DFT results

crystal	symmetry	system	method	remark	γ_surf [J/m^2]
Hf3S	Cmcm	(010) surface	r2SCAN meta-GGA	-	1.42
Ru7B3	P63mc	(0001) surface	GGA-PBEsol	-	2.97
orthorhombic HgZn3S4(120) surface	Pmn21	-	r²SCAN+rVV10	-	0.53
SiTe	R3m	(0001) surface	r2SCAN meta-GGA	-	0.20
orthorhombic Ni2AlO2(BO3)	Pbam	(101) surface plane	r²SCAN+U	-	1.49
Au9Ge2O8(NO3)	P1	(110) surface	r2SCAN meta-GGA	-	0.33
cubic Mn3CoSi(221) surface	P213	-	r2SCAN meta-GGA	-	1.92
Pd15P2	R-3	(10-14) surface	r²SCAN+rVV10	-	1.83
monoclinic N2S3O5(101) surface	P21/c	-	r²SCAN+rVV10	-	0.18
orthorhombic CsHgSbSe3(132) surface	Cmc21	-	r²SCAN+rVV10	perhaps lowered by a distortion	0.31
monoclinic VTe2I2(11-1) surface	C2/m	-	r²SCAN+D4	-	0.12
tetragonal Ca8Y(301) surface	I4/mmm	-	r2SCAN meta-GGA	-	0.49